Computed values

Ti₃MoPt in No. 63 by r²SCAN+SOC → DOS within ~0.2 eV of EF 0.703 states/eV per atom
MnCo₄Al₅ in No. 123 by vdW-DF-C09 → DOS within ~0.2 eV of EF 0.479 states/eV per atom, spin polarization near the Fermi level -17.05 %, max. atomic spin moment ms 1.856 μ_B
LaZnAl in No. 44 by r²SCAN+D4 → DOS within ~0.2 eV of EF 0.439 states/eV per atom
Sc₂Al₃Ge₂ (100) surface in No. 12, 9.6 Å film by HSE06 → DOS within ~0.2 eV of EF 0.458 states/eV per atom
TaFe (110) surface in No. 221, 6.4 Å film by HISS → DOS within ~0.2 eV of EF 0.436 states/eV per atom, spin polarization near the Fermi level 2.28 %, max. atomic spin moment ms 2.583 μ_B
LaPt₃Al₂ (110) surface in No. 63, 6.3 Å film by rev-vdW-DF2 → DOS within ~0.2 eV of EF 0.589 states/eV per atom
BaZrP2 in R-3m, (11-20) surface, 9.8 Å film by PBEsol → DOS within ~0.2 eV of EF 0.329 states/eV per atom
Mg3Au2Ag2 in R-3m, (11-20) surface, 9.2 Å film by TASK (remark: doubtful) → DOS within ~0.2 eV of EF 0.262 states/eV per atom